compound  space group  theory  remark  result
Sc-Zr-In compound Sc2ZrIn  P4/mmm  r²SCAN  -  cell volume per atom 23.0 Å^3/atom
BiIn2Se3I  R3m  r2SCAN+rVV10  -  crystallographic density Dx 6.02 g/cm3; energy above the lowest-energy combination of other phases 13 meV atom⁻¹; E_coh 3.06 eV per atom
Ca2MgN2  Cmc21  r²SCAN  without LO-TO splitting  highest phonon wavenumber at q = 0 (without LO–TO splitting) 523 cm⁻¹
radium strontium chloride Ra2SrCl6  Immm  r2SCAN+rVV10  -  total magnetic moment per atom 0.00 μB per atom
SnGeO3  R-3  r2SCAN+rVV10  -  electron effective mass m* 0.96 m₀
scheelite-type CaZnF4  -  DD-r2SCANH with spin-orbit coupling  -  computed bandgap energy 11.16 eV
Hf2Ni2Bi5  R3m  r²SCAN  -  total magnetic moment per atom 0.00 μB per atom
TlCuSe  P4/nmm  r²SCAN  -  computed minimum direct energy gap 0.96 eV
YSnSbO6  P4_2nm  HSE06  -  computed minimum direct energy gap 3.45 eV; computed band gap with SOC 3.46 eV; crystallographic density Dx 6.18 g/cm3; energy above the lowest-energy combination of other phases 68 meV atom⁻¹
cesium rubidium aluminum fluoride Cs2RbAlF6  Fm-3m  r2SCAN, of the electrons alone, at long wavelengths  -  optical refractive index 1.476; birefringence magnitude 0.000
strontium bismuth scandium oxide Sr2BiScO6  R-3  r²SCAN  -  crystallographic density Dx 6.30 g/cm3; energy above the lowest-energy combination of other phases 7 meV atom⁻¹; E_coh 5.36 eV per atom
sodium cadmium tantalum sulfide NaCdTa2S4  R-3m  r²SCAN  -  crystallographic density Dx 6.78 g/cm3; E_coh 4.89 eV per atom; N(EF) 0.28 per eV per atom